rev-vdW-DF2 gives an adlayer of acac on Al-terminated Ni2Al3(10-11) (1.93 nm² cell, acac: acetylacetonate) a work function at a coverage of 3.6 per nm² of 2.66 eV and a mean net charge per adsorbate from Bader analysis, coverage 3.6 per nm² of -2.13 e. RPBE on rescaled r²SCAN geometries gives a freestanding [010]-oriented nanowire, 1.05 nm in diameter, of orthorhombic iridium monosilicide in Pnma, No. 62 (20 atoms per unit cell, composition Ir10Si10) (remark: this method missed its lab check on elements' work functions) a Φ of 4.56 eV. RPBE//r²SCAN+rVV10 predicts that O adsorbed on clean Ir(100), coverage 27.2 nm⁻² (in-plane supercell area: 1.18 nm2) (remark: a rebuilt layer, which a real surface needn't reach; r2SCAN+rVV10 missed its lab check on level shifts) has an electron work function of 5.40 eV and a Δφ vs. the unmodified surface of 0.00 eV. RPBE on rescaled r²SCAN geometries gives a free-standing (01-12) slab, 0.85 nm thick, of trigonal Pt2Al3 in P-3m1, No. 164 (12-layer slab) (remark: this method missed its lab check on elements' work functions) a Φ of 4.50 eV. RPBE//r²SCAN+rVV10 gives N adsorbed on clean Rh(100), coverage 0.9 nm⁻² (in-plane supercell area: 1.15 nm2) (remark: r2SCAN+rVV10 missed its lab check on level shifts) an electron work function of 4.97 eV and a Δφ vs. the unmodified surface of 0.04 eV. DFT-r2SCAN predicts that a free-standing 0.79 nm thick (100) film of PtAl2 in Fm-3m (5 atomic layers, both faces Al-terminated) (remark: this method missed its lab check on elements' work functions) has a Φ of 3.81 eV. DFT-r2SCAN predicts that a freestanding [110]-oriented nanowire, 2.29 nm in diameter, of cubic silver in Fm-3m, No. 225 (69 atoms per period) (remark: this method missed its lab check on elements' work functions) has a Φ of 4.24 eV. RPBE on rescaled r²SCAN geometries gives a free-standing 1.43 nm thick (110) film of ScAl in Pm-3m (6 atomic layers) (remark: this method missed its lab check on elements' work functions) a Φ of 3.44 eV. RPBE on rescaled r²SCAN geometries gives a free-standing 2.88 nm thick (001) film of Al3Hf in I4/mmm (D022 structure, 13 atomic layers, both faces Al-terminated) (remark: this method missed its lab check on elements' work functions) a Φ of 4.19 eV. RPBE//r²SCAN+rVV10 predicts that H adsorbed on clean Mo(100), coverage 1.3 nm⁻² (in-plane supercell area: 0.79 nm2) (remark: r2SCAN+rVV10 missed its lab check on level shifts; r2SCAN+rVV10's magnetism here may be an artefact) has an electron work function of 4.05 eV and a Δφ vs. the unmodified surface of 0.14 eV. RPBE//r²SCAN+rVV10 predicts that O adsorbed on clean Pd(111), coverage 3.8 nm⁻² (in-plane supercell area: 0.79 nm2) (remark: its electronic state is in doubt; r2SCAN+rVV10 missed its lab check on level shifts; r2SCAN+rVV10's magnetism here may be an artefact) has an electron work function of 5.50 eV and a Δφ vs. the unmodified surface of 0.47 eV. rev-vdW-DF2 gives an adlayer of AlCl on Al/Cu-terminated θ-CuAl2(101) (periodic surface cell of 1.41 square nanometres) (remark: lies above a mixture of thinner and denser layers in rev-vdW-DF2) a work function at a coverage of 2.8 per nm² of 5.24 eV and a mean net charge per adsorbate from Bader analysis, coverage 2.8 per nm² of 0.24 e. PBEsol on rescaled r²SCAN geometries predicts that a free-standing (11-20) slab, 0.42 nm thick, of trigonal Pd2Al3 in P-3m1, No. 164 (2-layer slab) (remark: this method missed its lab check on elements' work functions) has a Φ of 4.71 eV. PBEsol on rescaled r²SCAN geometries predicts that a free-standing 1.7 nm thick (110) film of AuAl2 in Fm-3m (8 atomic layers) (remark: this method missed its lab check on elements' work functions) has a Φ of 4.60 eV. RPBE on rescaled r²SCAN geometries predicts that a free-standing (100) slab, 1.79 nm thick, of cubic tantalum carbide in Fm-3m, No. 225 (8-layer slab) (remark: this method missed its lab check on elements' work functions) has a Φ of 3.49 eV. rev-vdW-DF2 predicts that an adlayer of atomic P on Al/Cu-terminated η2-CuAl(001) (axes b < c < a) (periodic surface cell of 1.23 square nanometres) (remark: the surface itself rearranges; may be far too high, as forms that rebuild the surface were set aside) has a work function at a coverage of 10.6 per nm² of 5.15 eV, a mean net charge per adsorbate from Bader analysis, coverage 10.6 per nm² of -0.98 e, a work function at a coverage of 13.0 per nm² of 4.98 eV and a mean net charge per adsorbate from Bader analysis, coverage 13.0 per nm² of -0.69 e.